Simulation summary

| crystal | space group | system | functional | minimum O-Si distance [Å] | O–vacancy distance (vacancy on the nearest ideal Mo site) [Å] |
|---|---|---|---|---|---|
| MoSi2 | No. 139 | oxygen trapped by the molybdenum vacancy, O coordinated by 3 Si | r2SCAN meta-GGA | 1.69 | 1.28 |